First-principles data

Q: What does DFT-PBEsol give for randomly distributed Cu_Ru substitutional defects in Ru (P6_3/mmc, no. 194) (3.1 per 100 lattice sites)?
A: The shortest distance from Cu to the nearest Cu is 2.60 Å, the shortest distance from Cu to the nearest Ru is 2.61 Å and the shortest distance from Ru to the nearest Ru is 2.58 Å.

Task: estimate the DFT-PBEsol result for randomly distributed Cu_Hf substitutional defects in HfN (Fm-3m, no. 225) (2.9 per 100 lattice sites, or 6% of the Hf sites).
Answer: shortest distance from Cu to the nearest Cu 2.55 Å, shortest distance from Cu to the nearest Hf 2.69 Å, shortest distance from Cu to the nearest N 1.82 Å, shortest distance from Hf to the nearest Hf 3.05 Å, shortest distance from Hf to the nearest N 2.14 Å and shortest distance from N to the nearest N 2.96 Å